Simulation summary

2H-gallium(III) arsenide, uniaxial strain ∥ [0001]: +2.4% | GW (G0W0@PBE) | theoretical smallest direct gap: 0.696 eV; vs measured: unstrained GaAs (F-43m): band gap = 1.42 eV (300 K, bulk)
cubic sodium hexafluoroindate in Fm-3m | DFT (LDA) | lowest optical phonon at the zone centre (negative if imaginary): -148.1 cm⁻¹
monoclinic Pt7TiSi5Ge3 in Pm, uniaxial strain ∥ [100]: +0.75% | DFT-PBE | density of states within about 0.4 eV of the Fermi level: 0.402 states/eV per atom
tetragonal rutile stannic oxide | DFT-PBE | mean electron effective mass: 0.16 m_e; vs measured: electron mass = 0.3 m_e (density-of-states)